tetragonal Cs₂KOI (No. 123) by HSE (remark: doubtful: the cell and its end members may not have kept one structure) -> energy of mixing from K3OI and Cs3OI in the Pm-3m structure 12.91 meV/atom